r2SCAN predicts that CaRu$_4$Sn$_6$ in I$\bar{4}$2m has a DOS within ~0.4 eV of E$_F$ of 0.641 states/eV per atom.